First-principles data

Calculations on GaKGeO$_4$ (space group I$\bar{4}$) (33% unlike-species pairs, I$\bar{4}$ ordering) with CAM-B3LYP (remark: doubtful: it includes the strain energy of another functional's geometry) yield an energy relative to the I-4 order with 100% unlike pairs of 68.76 meV/atom.
Calculations on CdRb$_2$GeSe$_4$ (space group I$\bar{4}$) (33% unlike-species pairs, I$\bar{4}$ ordering) with GGA-PBEsol (remark: doubtful: it relaxed to a cell whose proportions differ from the given one's by over 8%) yield an energy relative to the I-4 order with 100% unlike pairs of 90.81 meV/atom.
With PET-MAD-S 1.6 (machine-learned potential), we obtain for CaAgAsS4 (space group C2) (remark: doubtful: the cells may differ in a second way, such as a distortion that only some of them made, so their differences needn't come from the stated change) an energy relative to the I-4 order with 100% unlike pairs of -30.88 meV/atom.
With GGA-PBEsol, we obtain for OsRbCsO$_4$ (space group I$\bar{4}$) (78% unlike-species pairs, I$\bar{4}$ ordering) an energy relative to the I-4 order with 100% unlike pairs of -0.414 meV/atom.